Computed values

LaBiO3 (R3c)
functional: r²SCAN
minimum principal piezoelectric strain coefficient for a field along the polar axis: -4.5 pC/N
maximum thickness-shear mode (TSM) coupling k²: 53.8 %
maximum effective transverse piezoelectric coefficient e31,f: 3.03 C m⁻²
largest ratio of the squared effective piezoelectric coefficient e31,f to the absolute permittivity: 30.7 GPa

Cd₈CuSb₁₅ (#1), (100) surface plane
functional: r2SCAN+rVV10
remark: perhaps lowered by a distortion
surface energy σ: 0.5 J/m2

Ag24Sb7AsS32 (Cm)
functional: r2SCANh
net magnetic moment μ: 0.0 μB per atom

beta-USi₂
functional: r²SCAN
ΔEf: -0.4 eV atom⁻¹
measured: USi2 (tetragonal, I41/amd): formation enthalpy -129.7 kJ/mol (298 K)

Bi₂Se (#164)
functional: r2SCAN+rVV10
energy of exfoliation: 35.6 meV/Å²
exfoliation energy E_exf (dispersion term omitted): 19.05 meV/Å²

CuHg2Te3 (Imm2)
functional: r2SCAN+rVV10
G: 12 GPa
elastic modulus: 34 GPa

SiO₂ (#12)
functional: r²SCAN
ΔEf: -3.0 eV atom⁻¹
measured: SiO2 (amorphous, vitreous): formation enthalpy -903.49 kJ/mol, or -3.1213 eV/atom (298 K)

Hg2In(BC4N4)3(CN)4 (P3m1)
functional: HSE06+D3
calculated minimum direct energy gap: 6.11 eV
calculated band-gap energy (incl. SOC): 5.97 eV
crystal density: 2.29 g/cm^3
ΔE vs. competing phases: 708 meV per atom

ordered Hg₀.₇₅Zn₀.₂₅S (#215)
functional: r2SCAN+rVV10
ΔEf: -0.4 eV atom⁻¹

V₂Ti₃Si₃ (#193), (10-11) surface plane
functional: r²SCAN
surface energy σ: 2.5 J/m2

Ta2Te3 (C2/m), (20-1) surface
functional: vdW-DF-cx
work function φ: 4.7 eV

InZn₄Cu₁₅ (#123), (115) surface plane
functional: r²SCAN
work function φ: 4.8 eV